Formula, Symmetry, Case, Functional, Remark, Result
baddeleyite (ZrO2), -, "nitrogen at the oxygen position next to lanthanum at the zirconium position, charge +1, spin 1/2, on the O site with 3 Zr at a mean 2.09 Å, about C1 symmetry, nucleus: N with 1 O at 1.38 Å, 2 Zr at 2.18 to 2.31 Å and 1 La at 2.94 Å, part of the defect and with the most spin", HSE06, -, local p-channel spin population (PAW-sphere projection) 0.516 electrons
α-cristobalite SiO2(101) surface with a single-silanol density of 4.9 nm⁻², -, "reaction O-V(NMe2)3* → O-V(NMe2)(NMeCH2)* + HNMe2 (hydrogen transfer between ligands; following O-H* + V(NMe2)4 → O-V(NMe2)3* + HNMe2; the grafted V is bonded to one O of the surface), A = 1.63 nm² per surface cell", RPBE//r2SCAN+rVV10, not checked against measurements; the initial surface has a lower form; the reference surface isn't in its lowest form, "overall reaction energy, products separated 0.89 eV; pre-desorption reaction energy (to adsorbed products) 0.80 eV"
InP, -, "phosphorus-on-indium antisite next to a phosphorus-on-indium antisite, charge +2, Cs symmetry, local vibrational mode: the highest of 12 found about its light atoms, shared by the defect's P and P", r²SCAN, "the defect has a further local mode, which wasn't calculated; further local modes may be missing; may depend on the cell's size and k-points", fraction of the mode's kinetic energy on the defect P whose nearest-P distance is the longer 0.33; fractional contribution to the mode's kinetic energy from one P neighbor 2.25 Å from the defect P (top contributor of 2 such neighbors) 0.28; mode kinetic-energy fraction on the defect's P with the smaller nearest P-P separation 0.18; E_kin(atom)/E_kin(mode) for P at 2.25 Å from the defect P (smaller ratio of 2 such atoms) 0.07; fractional contribution to the mode's kinetic energy from one P neighbor 2.29 Å from the defect P (top contributor of 2 such neighbors) 0.03; E_kin(atom)/E_kin(mode) for P at 2.29 Å from the defect P (smaller ratio of 2 such atoms) 0.03
AlN, -, "zinc at the aluminum position next to sulfur at the nitrogen position, charge +1, spin 1/2, about Cs symmetry, nucleus: Al with 4 N at 1.89 to 1.91 Å, 1.91 Å from the atom with the most spin", HSE06, the isotropic part lacks core polarization, smallest-magnitude principal value of the ²⁷Al hyperfine tensor -20.7 MHz; aluminum-27 A-tensor principal value ranked second by magnitude -22.3 MHz; principal ²⁷Al hyperfine coupling of largest magnitude -22.8 MHz
monoclinic HfO2, -, "tungsten at the hafnium position next to tin at the hafnium position, charge -2, spin 1, about C1 symmetry, nucleus: O with 1 W at 1.99 Å, 1 Hf at 2.04 Å and 1 Sn at 2.28 Å, 1.99 Å from the atom with the most spin", DD-PBE0 on HSE06 geometries, -, Fermi contact hyperfine coupling a_iso of ¹⁷O 0.02 MHz; A_dip(¹⁷O) (A∥ = A_iso + 2A_dip) -2.64 MHz; atomic spin population (Voronoi partitioning) 0.065 electrons
gas-phase dissociative ionization e⁻ + ZnH(SMe) → ZnH + SMe⁺ (rearranged) + 2 e⁻, -, -, r2SCAN-D4//ωB97X-D3(BJ), not checked against measurements, minimum energy thermochemically required for the reaction at 0 K 11.24 eV
GaN, -, "rhenium at the gallium position, charge +2, spin 1, about C3v symmetry, nucleus: Re with 4 N at 1.91 to 1.94 Å, part of the defect and with the most spin", PBEsol on HSE06 geometries, "transition-metal guests' couplings missed their lab check; the orbital term is left out, and may be large", anisotropic ¹⁸⁷Re hyperfine constant b (A∥ = a + 2b) 22.4 MHz
near-interface Ge dangling bond with three Ge back-bonds at HfO2/Ge(001), -, "0.7 Å into the Ge from interface 2, the lower (001) face of Ge against HfO2, total charge 0, reaction: Ge-H + H′2 → Ge-H′ + HH′", r2SCAN+rVV10, one path at one site in one model; an end point may not be fully relaxed; the path dips below its start; not checked against measurements, reactant-state energy measured from the neutral passivated site and a gas-phase H2 molecule at infinite separation -0.08 eV
rutile SnO2, -, "zinc at the tin position next to nitrogen at the oxygen position, charge 0, spin 1/2, about C1 symmetry, nucleus: O with 1 N at 1.34 Å, 1 Zn at 2.15 Å and 1 Sn at 2.27 Å, part of the defect, 1.34 Å from the atom with the most spin", HSE06, -, Fermi contact hyperfine coupling a_iso of ¹⁷O -30.0 MHz; A_dip(¹⁷O) (A∥ = A_iso + 2A_dip) -43.9 MHz; atomic spin population (Voronoi partitioning) 0.243 electrons; local s-channel spin population (PAW-sphere projection) 0.005 electrons; local p-channel spin population (PAW-sphere projection) 0.196 electrons
gaseous C2F5I, -, name: pentafluoroiodoethane, binary-encounter-Bethe (BEB) theory on G0W0 levels//ωB97X-D3(BJ), not checked against measurements, electron energy at which the ionization cross section peaks 95 eV
NbC, Fm-3m, interstitial Ge, RPBE on r2SCAN geometries, not checked against measurements; the ideal crystal is unstable in this method; it pushes an atom of C off its site, solution energy of Ge relative to bulk Ge 7.59 eV
"monoclinic HfO2(010) slab contacted on both sides by TiN(001), with a surplus of 7.5 O atoms nm⁻²", -, Ti atom (bonded to 5 N at 2.06 to 2.14 Å and 1 O at 2.10 Å; bonded to the added O; 2.3 Å into the electrode from the electrode's outer plane) at interstitial O (0.3 Å into the electrode from the electrode's outer plane) in a stack, PBEsol ΔSCF on r2SCAN geometries, atoms' shifts narrowly missed their lab check; one small model of the interface; includes a wider rearrangement of the stack; atoms move off their sites, "Ti 2p3/2 BE (vs. EF, calibrated to one measured line) 455.86 eV; Ti 2p BE shift vs. the mean BE inside the defect-free electrode 0.28 eV; initial-state term of the Ti 2p XPS chemical shift, measured from the mean peak position within the electrode of the model without the defect 0.28 eV; core-hole relaxation part of the Ti 2p chemical shift with respect to the average line inside the electrode in the pristine structure 0.00 eV"